{"compound": "Fe4RbKSe4", "space_group": "P4/mmm", "system": "(1,1) superlattice", "method": "HSE06 hybrid DFT", "net spin moment [μ_B/atom]": 1.40}